Cr_W at the unstable stacking fault along the 1/2[1-11] slip path on (110) in W (Im-3m) was studied in r²SCAN (remark: not checked against measurements; the guest's magnetic state differs between sites), where its ΔE_seg (site adjacent to the fault plane, nearest position, negative = segregation favored) equals -0.150 eV and its change in fault energy per 1% of sites, estimated for a dilute random solid solution equals -10.0 mJ/m².
An In vacancy defect paired with an O vacancy defect (VIn–VO) in ZnGaInO4 (P2/m) (ordered cation sublattice, sites In(6 O, d̄ = 2.19 Å) and O(3 In + 1 Zn, d̄ = 2.12 Å), M = 1 μB at q = 0 and 0 μB at q = -1) was studied in r²SCAN (remark: such barriers missed their lab check, and real ones can be far lower), where its classical electron capture barrier at charge 0 from the configuration coordinate diagram equals 0.22 eV.
Within r²SCAN+rVV10, the initially clean α-Al2O3(0001) surface after adsorption of 5.1 HF molecules per nm² (1.37 nm² surface cell) (remark: a rebuilt layer, which a real surface needn't reach) is found to have a mean net atomic charge (Bader) of added F with 1 Al neighbours of -0.88 e and a mean length of the F-Al bonds formed by added F with Al coordination number 1 of 1.658 Å.
One H atom captured by the Hf monovacancy in HfC (Fm-3m) (H coordinated to 5 Hf, host C in off-lattice positions) was studied in r²SCAN (remark: not checked against measurements; the lone vacancy reconstructs, with host C displaced off the lattice sites), where its interstitial H–vacancy binding energy without zero-point correction (positive = attractive) equals 2.07 eV and its ZPE-corrected binding energy of interstitial hydrogen to the vacancy (positive for attraction) equals 2.22 eV.
the surface reaction C2H5* + O* ⟶ CH3CH* + OH* on the Ir(211) slab was studied in rev-vdW-DF2 (remark: this method missed its lab check), where its barrier height from the separately adsorbed reactants equals 1.54 eV.
GaIrLi2 (F-43m) (at the r2SCAN equilibrium geometry) was studied in LAK, where its ρ₀λ product (constant mean free path approximation) equals 10.2 ×10⁻¹⁶ Ω m².
Within r²SCAN, (110) surface of CsCl-type RuSi after random deposition of 8.3 O atoms per nm² and annealing (mean value from 2 model surfaces, 96 Å² per periodic surface cell) is found to have a mean Ru-O bond length at the interface with the substrate, added-atom bonds only of 2.25 Å and a mean Si-O bond length at the interface with the substrate, added-atom bonds only of 1.73 Å.
An O atom (bonded to 2 Si of the surface) of adsorbed atomic O on clean NiSi(010) (Pnma setting, b the shortest axis) (coverage = 0.89/nm2) was studied in r²SCAN ΔSCF on r²SCAN+rVV10 geometries (remark: not checked against measurements; the thin slab distorts; the surface is metastable, as it has a lower form; a bond of the surface opens), where its O 1s BE shift from O with 2 bonded H neighbors in H2O vapor (WF of the adsorbate-free surface added) equals -4.77 eV, its initial-state component of the O 1s XPS chemical shift with respect to O coordinated by 2 H in gaseous H2O, after addition of the adsorbate-free substrate's work function equals 0.52 eV and its core-hole screening part of ΔEB(O 1s) relative to O coordinated by 2 H in H2O(g), with the adsorbate-free work function Φ added equals -5.29 eV.
Within r²SCAN + Landauer transport, P at the Σ5 (001) twist grain boundary in fcc Rh (interstitial, 1.38 solute atoms per nm²) (remark: this method missed its lab check on pure metals' clean boundaries; the solute changed the boundary's structure; the functionals differ widely on the added resistance; may not be converged) is found to have a solute-induced increase in specific grain boundary resistance of 0.022 fΩ m², an area-specific resistance of 0.420 fΩ m², a 1 − T̄ (T̄ = mean electron transmission probability) of 50.0 % and a specific Landauer conductance (per unit area) of 1.190 ×10¹⁵ S/m².
Within ωB97M-V//ωB97X-D3(BJ), dissociative electron ionisation of isolated TiF2(NH3) (products: TiF2, NH3⁺, 2 e⁻) (remark: not checked against measurements) is found to have an Eth (thermochemical, 0 K) of 11.32 eV.
An O atom (bonded to 1 In and 3 Zn; 2.71 Å from the defect) at interstitial H (charge -1; as H on metal; nearest metals Zn at 1.6 Å, Zn at 1.7 Å, In at 2.7 Å, Zn at 2.7 Å and In at 2.8 Å) in amorphous In-Zn oxide (In:Zn = 1:3) was studied in LAK on r²SCAN geometries (remark: such values missed their lab check; a learned potential made the glass; usually not the lowest form at this charge), where its ¹⁷O quadrupolar coupling constant C_Q equals 2.43 MHz.
Within ωB97M-V//ωB97X-D3(BJ), removal of one neutral fluorine atom from gaseous SiF2I2⁻ to leave SiFI2⁻ (remark: not checked against measurements) is found to have a ΔE of dissociation at 0 K of 4.60 eV.